amorphous SiO<sub>2</sub> (OH/Si = 1/6, modeled as Si<sub>36</sub>O<sub>75</sub>H<sub>6</sub>), one triplet O2 molecule, at one cell's lowest site, centred 3.2 Å from the nearest atom of the undisturbed glass, closest contact O to O 3.13 Å by r2SCAN on r2SCAN+rVV10 geometries (remark: not checked against measurements; the glass is a bond-switching model; the search can miss sites where the gas takes an electron or reacts) => solution energy (from the free gas, negative if bound) -0.13 eV
an extra Sb atom in fluorosilicate glass (SiOF) with 7% F, charge +3, Fermi level at mid-gap, mean over cells' lowest sites by r2SCAN (remark: not checked against measurements; the glass is a bond-switching model) => solution energy (against bulk Sb) 8.01 eV, solution energy (against a free Sb atom) 5.47 eV
cubic Pd (palladium) [Fm-3m], Cl bound to a monovacancy, Cl next to 12 Pd, including the vacancy's formation, Cl taken from Cl2 gas by PBEsol on rescaled r2SCAN geometries (remark: not checked against measurements; run without spin, though r2SCAN would give the crystal moments) => solution energy (without zero-point energy) 1.35 eV, solution energy (with zero-point energy from r2SCAN) 1.36 eV
one excess Sb atom in methyl-terminated silicate glass (SiCOH) having 2 methyl groups per 3 Si atoms, charge +1, Fermi level at mid-gap, mean over cells' lowest sites by HSE06 on r2SCAN geometries (remark: not checked against measurements; the glass is a bond-switching model) => solution energy (against a free Sb atom) 0.17 eV
Ir_i in amorphous Al<sub>2</sub>O<sub>3</sub>, charge +2, Fermi level at mid-gap, mean over cells' lowest sites by r2SCAN+rVV10 on r2SCAN geometries (remark: not checked against measurements; a learned potential made the glass; the glass settled further in some cells) => solution energy (against bulk Ir) 4.72 eV, solution energy (against a free Ir atom) -2.86 eV
a-SiO<sub>2</sub> (1 OH : 6 Si) with a single Mg interstitial, charge +1, Fermi level at mid-gap, mean over cells' lowest sites by r2SCAN+rVV10 on r2SCAN geometries (remark: not checked against measurements; the glass is a bond-switching model) => solution energy (against bulk Mg) -0.08 eV, solution energy (against a free Mg atom) -1.89 eV
amorphous SiO2 of low density, one Xe atom, at one cell's lowest site, centred 3.75 Å from the nearest atom of the undisturbed glass, closest contact Xe to O 3.76 Å by rev-vdW-DF2 on r2SCAN+rVV10 geometries (remark: not checked against measurements; the glass is a bond-switching model) => solution energy (from the free gas, negative if bound) -0.31 eV
normal-density amorphous SiO<sub>2</sub> prepared by bond switching with a single Zn interstitial, charge +2, Fermi level at mid-gap, mean over cells' lowest sites by r2SCAN+rVV10 on r2SCAN geometries (remark: not checked against measurements; the glass is a bond-switching model) => solution energy (against bulk Zn) 2.79 eV, solution energy (against a free Zn atom) 1.11 eV
Si_i in amorphous Ta<sub>2</sub>N, relaxed from the largest voids, mean over sites by r2SCAN (remark: not checked against measurements; a learned potential made the glass; the glass settled further at some sites) => solution energy (against bulk Si) -0.38 eV
hexagonal ZrB<sub>2</sub> (zirconium diboride) [P6/mmm], Ni at an interstitial site (Ni<sub>i</sub>) by PBEsol on r2SCAN geometries (remark: not checked against measurements; may not be converged with the cell's size; it pushes an atom of B off its site) => solution energy (against bulk Ni) 5.80 eV
orthorhombic TiSi<sub>2</sub> (titanium disilicide) [Fddd], S bound to the Si vacancy, S next to 5 Ti and 7 Si, including the vacancy's formation, S taken from S2 gas, removed Si referred to the pure element by RPBE on rescaled r2SCAN geometries (remark: not checked against measurements) => solution energy (without zero-point energy) -0.41 eV, solution energy (with zero-point energy from r2SCAN) -0.39 eV
cubic TiC (titanium carbide) [Fm-3m], substitutional Pt on the Ti site (PtTi) by r2SCAN (remark: not checked against measurements) => solution energy (against bulk Pt and bulk Ti) 4.71 eV